DFT results

O2SeY2 (P-3m1)
functional: HSE
calculated band gap Eg: 3.20 eV